First-principles data

SiH3N(CH3)2(a) → SiH2N(CH3)2(a) + H(a) on the Si-terminated (111) face of NiSi2 / RPBE//rev-vdW-DF2 (remark: not checked against measurements) / energy change of the surface reaction, each species adsorbed on its own -0.47 eV